{"formula": "clean W(110) vs. a-Si3N4, σ(NH2) = 4.3 nm⁻², σ(NH) = 4.3 nm⁻²", "case": "initial uptake of dimethylbis(methylcyclopentadienyl)hafnium with no inhibitor, at 10 Pa precursor", "xc": "transition-state theory on optB88-vdW//r²SCAN+rVV10 (no better than guessing on published processes)", "remark": "r2SCAN+rVV10 missed its lab check on sticking probabilities; first steps on ideal surfaces, not a film's selectivity; one patch of a glass that a learned potential made; the slab has a lower form; this approach missed its lab check on selectivity; uptake on W(110) may be too high", "log10 of the ratio of the uptake rate on W(110) to that on Si3N4 at 150 °C": 7.8, "log10 of the ratio of the uptake rate on W(110) to that on Si3N4 at 250 °C": 7.7, "log10 of the ratio of the uptake rate on W(110) to that on Si3N4 at 350 °C": 7.6}